Calculations on interstitial C solute atom at the Σ27 asymmetric grain boundary of bcc Mo, (1 $\bar{4}$ 1)/($\bar{1}$1 $\bar{4}$ 5), 35.4° (67 sites prescreened with a machine-learned potential, this one at rank 57 from the most stable, 0.79 solute atoms per square nanometre) with LAK + Landauer transport (remark: the same calculation in r2SCAN missed its lab check on pure metals' clean boundaries) yield an additional specific resistance due to the solute of 0.032 fΩ m², an ASR (area-specific resistance) of 1.03 fΩ m², an electron reflection coefficient R (mean), (1 $\bar{4}$ 1) side incidence of 55.1 %, an electron reflection coefficient R (mean), ($\bar{1}$1 $\bar{4}$ 5) side incidence of 54.3 % and a Landauer G/A of 0.5321 ×10¹⁵ S/m². With PBEsol + Landauer transport, we obtain for interstitial oxygen at the asymmetric 35.4° Σ27 grain boundary (1 $\bar{4}$ 1)/($\bar{1}$1 $\bar{4}$ 5) in face-centred cubic copper (91 sites prescreened with a machine-learned potential, this one at rank 30 from the most stable, 1.23 solute atoms per square nanometre) (remark: the same calculation in r2SCAN missed its lab check on pure metals' clean boundaries) an additional specific resistance due to the solute of 0.149 fΩ m², an ASR (area-specific resistance) of 0.317 fΩ m², an average reflection probability R of 26.4 % and a Landauer G/A of 0.8338 ×10¹⁵ S/m². Calculations on S at the (11$\bar{2}$1)[1$\bar{1}$00] symmetric tilt boundary in hexagonal close-packed Ru (on Ru sites, solute coverage 2.39 atoms/nm²) with LAK + Landauer transport (remark: the same calculation in r2SCAN missed its lab check on pure metals' clean boundaries; may not be converged) yield an additional specific resistance due to the solute of 0.235 fΩ m², an ASR (area-specific resistance) of 0.633 fΩ m², an average reflection probability R of 49.8 % and a Landauer G/A of 0.7876 ×10¹⁵ S/m². With r²SCAN + Landauer transport, we obtain for the F interstitial at the Σ5 (210)[001] symmetric tilt GB of CsCl-structured NiAl (5.45 solutes per nm² of boundary) (remark: this method missed its lab check on pure metals' clean boundaries; the solute changed the boundary's structure; may not be converged) an additional specific resistance due to the solute of 0.928 fΩ m², an ASR (area-specific resistance) of 1.74 fΩ m², an average reflection probability R of 63.9 % and a Landauer G/A of 0.3665 ×10¹⁵ S/m². With LAK + Landauer transport, we obtain for S at the Σ5 (210)[001] symmetric tilt grain boundary in fcc Rh (interstitial, 3.1 solute atoms per nm²) (remark: the same calculation in r2SCAN missed its lab check on pure metals' clean boundaries; the solute changed the boundary's structure; may not be converged) an additional specific resistance due to the solute of 0.133 fΩ m², an ASR (area-specific resistance) of 0.434 fΩ m², an average reflection probability R of 50.7 % and a Landauer G/A of 1.168 ×10¹⁵ S/m². With r²SCAN + Landauer transport, we obtain for B at the grain boundary of a Σ3 (112)[1$\bar{1}$0] symmetric tilt bicrystal of fcc Ir (solute in interstitial positions, 1.38 per nm² of boundary area) (remark: this method missed its lab check on pure metals' clean boundaries; may not be converged) an additional specific resistance due to the solute of -0.031 fΩ m², an ASR (area-specific resistance) of 0.543 fΩ m², an average reflection probability R of 52.0 % and a Landauer G/A of 0.9568 ×10¹⁵ S/m². With r²SCAN + Landauer transport, we obtain for interstitial O at the Σ9(221)[1$\bar{1}$0] STGB in CsCl-type RuAl (3.75 solutes per nm² of boundary) (remark: this method missed its lab check on pure metals' clean boundaries; may not be converged) an additional specific resistance due to the solute of 0.368 fΩ m², an ASR (area-specific resistance) of 1.22 fΩ m², an average reflection probability R of 62.7 % and a Landauer G/A of 0.5145 ×10¹⁵ S/m².